First-principles data

NaLi2Sb [Fm-3m, No. 225], (110) surface, 16.7 Å thick layer | HSE06 | calculated bandgap 1.35 eV
LaZnAl [C2/m, No. 12], (110) surface, 7.9 Å thick layer | BLYP | calculated bandgap 0.00 eV
Pb4SnTe5 [Immm, No. 71], (100) surface, 6.8 Å thick layer | LDA (remark: doubtful) | calculated bandgap 0.00 eV; vs measured: Pb0.8Sn0.2Te (alloy, Fm-3m): band gap 0.21 eV (300 K, p-type, near-surface region, from extrapolation of capacitance curve, electrolyte capacitance-voltage)
Ca3IrAl3Si2, (10-10) film, thickness t ≈ 12 Å (ordered-cell indices) | HSE06 | calculated bandgap 0.00 eV
Y3IrAu2In3 [P-62m, No. 189], (10-10) surface, 6.6 Å thick layer | r2SCAN | calculated bandgap 0.00 eV
WCr [Imma, No. 74] | r2SCAN+rVV10 | calculated bandgap 0.00 eV
Hf8Al [I4/mmm, No. 139], (001) surface, 6.4 Å thick layer | optB88-vdW | calculated bandgap 0.00 eV
V2W [P6_3/mmc, No. 194], (10-10) surface, 12.7 Å thick layer | LDA | calculated bandgap 0.00 eV